## tetragonal copper oxide (CuO) (P4_2/m)
r2SCAN+U results
mean linear thermal expansion at 300 K in the full quasi-harmonic approximation by r2SCAN+U: 7.0 10⁻⁶/K
share of the positive part of the expansion at 300 K that modes with a negative Grüneisen parameter cancel, by r2SCAN+U: 0.00 %
measured: CuO (C2/c): linear thermal expansion coefficient = 9.3 10⁻⁶/K (mean)